Computed values

Within DD-r2SCANH with spin-orbit coupling, MgCd4O5 (C2/m) is found to have an energy by which the lowest direct gap exceeds the band gap with the DD-r2SCANH functional of 0.31 eV.
Ca2HfTiO6 (P21/m) was studied in DD-r2SCANH with spin-orbit coupling, where its energy by which the lowest direct gap exceeds the band gap with the DD-r2SCANH functional equals 0.00 eV.
HgZnSn2P4 (I-42m) was studied in DD-r2SCANH with spin-orbit coupling, where its energy by which the lowest direct gap exceeds the band gap with the DD-r2SCANH functional equals 0.00 eV.
Within DD-r2SCANH, LiAlP2S6 (C2) is found to have an energy by which the lowest direct gap exceeds the band gap with the DD-r2SCANH functional of 0.00 eV.
SrPbTe2 (I41/amd) was studied in DD-r2SCANH with spin-orbit coupling, where its energy by which the lowest direct gap exceeds the band gap with the DD-r2SCANH functional equals 0.03 eV.
Within DD-r2SCANH with spin-orbit coupling, MgHg2ZnSe4 (I-4) is found to have an energy by which the lowest direct gap exceeds the band gap with the DD-r2SCANH functional of 0.00 eV.
Within DD-r2SCANH with spin-orbit coupling, ZrOSe (P213) is found to have an energy by which the lowest direct gap exceeds the band gap with the DD-r2SCANH functional of 0.67 eV.
BN2S2OF7 (P21/m) was studied in DD-r2SCANH, where its energy by which the lowest direct gap exceeds the band gap with the DD-r2SCANH functional equals 0.02 eV.
In2SiSe4 (I222) was studied in DD-r2SCANH with spin-orbit coupling, where its energy by which the lowest direct gap exceeds the band gap with the DD-r2SCANH functional equals 0.36 eV.
(SF6)(F2) (R-3) was studied in DD-r2SCANH, where its energy by which the lowest direct gap exceeds the band gap with the DD-r2SCANH functional equals 0.03 eV.
stishovite (silicon(IV) oxide) (P42/mnm) was studied in DD-r2SCANH, where its energy by which the lowest direct gap exceeds the band gap with the DD-r2SCANH functional equals 0.00 eV.
Be3Se2S (Imm2) was studied in DD-r2SCANH with spin-orbit coupling, where its energy by which the lowest direct gap exceeds the band gap with the DD-r2SCANH functional equals 0.26 eV.
Within DD-r2SCANH with spin-orbit coupling, MgCd2ZnSe4 (I-4) is found to have an energy by which the lowest direct gap exceeds the band gap with the DD-r2SCANH functional of 0.00 eV.
Within DD-r2SCANH with spin-orbit coupling, Si5O(AsO4)6 (R-3) is found to have an energy by which the lowest direct gap exceeds the band gap with the DD-r2SCANH functional of 0.00 eV.
ZnGa2SnN4 (Pc) was studied in DD-r2SCANH with spin-orbit coupling, where its energy by which the lowest direct gap exceeds the band gap with the DD-r2SCANH functional equals 0.00 eV.
Within DD-r2SCANH with spin-orbit coupling, Ca4SnS5 (C2/m) is found to have an energy by which the lowest direct gap exceeds the band gap with the DD-r2SCANH functional of 0.21 eV.
Within DD-r2SCANH with spin-orbit coupling, chalcopyrite ZnSiP2 (I-42d) is found to have an energy by which the lowest direct gap exceeds the band gap with the DD-r2SCANH functional of 0.00 eV.
Within DD-r2SCANH with spin-orbit coupling, AgAlSeS (Pna21) is found to have an energy by which the lowest direct gap exceeds the band gap with the DD-r2SCANH functional of 0.00 eV.
KLa2AgTe4 (P2/m) was studied in DD-r2SCANH with spin-orbit coupling, where its energy by which the lowest direct gap exceeds the band gap with the DD-r2SCANH functional equals 0.25 eV.
KMo2O4F5 (Pmn21) was studied in DD-r2SCANH with spin-orbit coupling, where its energy by which the lowest direct gap exceeds the band gap with the DD-r2SCANH functional equals 0.94 eV.
CuTaS3 (Pnma) was studied in DD-r2SCANH with spin-orbit coupling, where its energy by which the lowest direct gap exceeds the band gap with the DD-r2SCANH functional equals 0.04 eV.
Within DD-r2SCANH with spin-orbit coupling, barite-type plumbous sulfate is found to have an energy by which the lowest direct gap exceeds the band gap with the DD-r2SCANH functional of 0.26 eV.
CsY3F10 (Fm-3m) was studied in DD-r2SCANH with spin-orbit coupling, where its energy by which the lowest direct gap exceeds the band gap with the DD-r2SCANH functional equals 0.00 eV.
Within DD-r2SCANH with spin-orbit coupling, Cu2HfI6 (Pc) is found to have an energy by which the lowest direct gap exceeds the band gap with the DD-r2SCANH functional of 0.08 eV.
Within DD-r2SCANH with spin-orbit coupling, MgSnI4 (Imma) is found to have an energy by which the lowest direct gap exceeds the band gap with the DD-r2SCANH functional of 0.19 eV.
Within DD-r2SCANH with spin-orbit coupling, lanthanum oxycyanamide (La2O2(CN2)) (P-3m1) is found to have an energy by which the lowest direct gap exceeds the band gap with the DD-r2SCANH functional of 0.00 eV.
calcium metaborate (CaB2O4) (Pbcn) was studied in DD-r2SCANH, where its energy by which the lowest direct gap exceeds the band gap with the DD-r2SCANH functional equals 0.11 eV.
LaTeCl (Pnma) was studied in DD-r2SCANH with spin-orbit coupling, where its energy by which the lowest direct gap exceeds the band gap with the DD-r2SCANH functional equals 0.00 eV.
Within DD-r2SCANH with spin-orbit coupling, ZnBeAlPN4 (I-4) is found to have an energy by which the lowest direct gap exceeds the band gap with the DD-r2SCANH functional of 0.54 eV.
lanthanum(III) molybdate (La2Mo3O12) (C2/c) was studied in DD-r2SCANH with spin-orbit coupling, where its energy by which the lowest direct gap exceeds the band gap with the DD-r2SCANH functional equals 0.00 eV.
CaPbS2 (I41/amd) was studied in DD-r2SCANH with spin-orbit coupling, where its energy by which the lowest direct gap exceeds the band gap with the DD-r2SCANH functional equals 0.02 eV.
Within DD-r2SCANH with spin-orbit coupling, MoTe2O7 (Pmn21) is found to have an energy by which the lowest direct gap exceeds the band gap with the DD-r2SCANH functional of 0.17 eV.